SiO/MoSi$_2$(110) (tetragonal phase, Mo/Si-terminated) / rev-vdW-DF2 / d$_{min}$(O–Si), adsorbate O to surface Si 1.77 angstrom / d$_{min}$(O–Mo), adsorbate O to surface Mo 2.26 angstrom / shortest bond from adsorbate Si to surface Si 2.38 angstrom / d$_{min}$(Si–Mo), adsorbate Si to surface Mo 2.57 angstrom / length of the O–Si bond in the adsorbed state 1.78 angstrom
AlMe2(OiPr) adsorbed on bare CoSi2(111), ending in a Si-Co-Si trilayer, undissociated, 0.91 molecules/nm² / rev-vdW-DF2 (remark: at best metastable, as a reacted form is lower in r2SCAN+rVV10) / d$_{min}$(O_ads-Si_surf) 1.75 angstrom